Simulation summary

Q: What does DFT-r2SCAN give for CdZn2S2Se [I-4m2]?
A: The length of lattice vector a is 3.974 Å, the c lattice constant is 17.08 Å, the calculated density is 4.756 g/cc, the ⟨dNN⟩ is 2.402 Å, the shortest Se nearest-neighbour distance is 2.446 Å and the longest center-to-vertex distance in the Se coordination polyhedron is 2.446 Å.

Task: estimate the DFT-PBEsol result for Zn2SnSiSbAs3 [P1].
Answer: elastic Debye temperature θD 289.5 K

Task: estimate the DFT-PBEsol result for Ga3In2S2 [R-3m].
Answer: E_f -0.06 eV/atom

Q: What does DFT-r2SCAN give for ScZrP2 [I41/amd]?
A: The room-temperature resistivity is 22.5 μΩ·cm.

Task: estimate the DFT-PBEsol result for Hf4RhIn [P4/mmm] (+2.4% biaxial strain in the (001) plane).
Answer: atomic volume 20.0 Å3/atom

Task: estimate the DFT-HSE06 result for MgCN2 (magnesium cyanamide) [R-3m] (uniaxial strain ∥ [11-20]: -2.4%).
Answer: theoretical direct gap Eg,dir 5.926 eV, energy difference ΔE with respect to the unstrained lattice 2.835 meV per atom and uniaxial stress (+ tensile, − compressive) -3.397 GPa

Task: estimate the DFT-r2SCAN result for MgSn5 [Cmmm].
Answer: E_f 0.14 eV/atom

Task: estimate the r2SCAN+SOC result for Au3SnBi2 [Fmmm].
Answer: DOS within ~0.4 eV of EF 0.448 states/eV per atom